Computed values

MoSi2 (molybdenum disilicide) (space group No. 139), suspended 1.06 nm diameter [100]-oriented nanowire, 21 atoms/cell, cell formula Mo7Si14 | r²SCAN | fractional coordination loss 1 − ⟨Z⟩/Z_bulk of the ideal cut (neighbors within 3.13 Å): 25 % | fraction of atoms with CN < CN_bulk in the ideal bulk-truncated structure: 62 %
WSi2 (tungsten disilicide) (space group No. 139), suspended 1.26 nm diameter [110]-oriented nanowire, 42 atoms/cell, cell formula W14Si28 | r²SCAN | fractional coordination loss 1 − ⟨Z⟩/Z_bulk of the ideal cut (neighbors within 3.13 Å): 20 % | fraction of atoms with CN < CN_bulk in the ideal bulk-truncated structure: 64 %
Pt (platinum) (space group No. 225), suspended 0.73 nm diameter [111]-oriented nanowire, 19-atom repeat unit | PBEsol | fractional coordination loss 1 − ⟨Z⟩/Z_bulk of the ideal cut (neighbors within 3.32 Å): 37 % | fraction of atoms with CN < CN_bulk in the ideal bulk-truncated structure: 95 %
WC (tungsten carbide) (space group No. 187), suspended 0.85 nm diameter [2-1-10]-oriented nanowire, 16 atoms/cell, cell formula W8C8 | r²SCAN | fractional coordination loss 1 − ⟨Z⟩/Z_bulk of the ideal cut (neighbors within 2.64 Å): 25 % | fraction of atoms with CN < CN_bulk in the ideal bulk-truncated structure: 62 %
AlPt (space group No. 198), suspended 0.8 nm diameter [110]-oriented nanowire, 24 atoms/cell, cell formula Al12Pt12 | r²SCAN | fractional coordination loss 1 − ⟨Z⟩/Z_bulk of the ideal cut (neighbors within 3.12 Å): 33 % | fraction of atoms with CN < CN_bulk in the ideal bulk-truncated structure: 88 %
RuAl (ruthenium aluminide) (space group No. 221), suspended 1.56 nm diameter [111]-oriented nanowire, 74 atoms/cell, cell formula Al37Ru37 | r²SCAN | fractional coordination loss 1 − ⟨Z⟩/Z_bulk of the ideal cut (neighbors within 3.1 Å): 16 % | fraction of atoms with CN < CN_bulk in the ideal bulk-truncated structure: 49 %
Ag (silver) (space group No. 225), suspended 2.04 nm diameter [110]-oriented nanowire, 55-atom repeat unit | r²SCAN | fractional coordination loss 1 − ⟨Z⟩/Z_bulk of the ideal cut (neighbors within 3.48 Å): 13 % | fraction of atoms with CN < CN_bulk in the ideal bulk-truncated structure: 42 %
Ru (space group P63/mmc), free-standing 0.94 nm diameter [2-1-10] nanowire, 14 atoms per repeat | r²SCAN | fractional coordination loss 1 − ⟨Z⟩/Z_bulk of the ideal cut (neighbors within 3.17 Å): 25 % | fraction of atoms with CN < CN_bulk in the ideal bulk-truncated structure: 71 %
NiAl (nickel monoaluminide) (space group No. 221), suspended 0.86 nm diameter [110]-oriented nanowire, 20 atoms/cell, cell formula Al10Ni10 | r²SCAN | fractional coordination loss 1 − ⟨Z⟩/Z_bulk of the ideal cut (neighbors within 2.97 Å): 30 % | fraction of atoms with CN < CN_bulk in the ideal bulk-truncated structure: 80 %
Nb (niobium) (space group No. 229), suspended 1.73 nm diameter [111]-oriented nanowire, 37-atom repeat unit | r²SCAN | fractional coordination loss 1 − ⟨Z⟩/Z_bulk of the ideal cut (neighbors within 3.45 Å): 16 % | fraction of atoms with CN < CN_bulk in the ideal bulk-truncated structure: 49 %
Os (osmium) (space group No. 194), suspended 0.73 nm diameter [0001]-oriented nanowire, 13-atom repeat unit | r²SCAN | fractional coordination loss 1 − ⟨Z⟩/Z_bulk of the ideal cut (neighbors within 3.21 Å): 35 % | fraction of atoms with CN < CN_bulk in the ideal bulk-truncated structure: 92 %
Co (space group P63/mmc), free-standing 1.05 nm diameter [0001] nanowire, 33 atoms per repeat | PBEsol | fractional coordination loss 1 − ⟨Z⟩/Z_bulk of the ideal cut (neighbors within 2.92 Å): 22 % | fraction of atoms with CN < CN_bulk in the ideal bulk-truncated structure: 70 %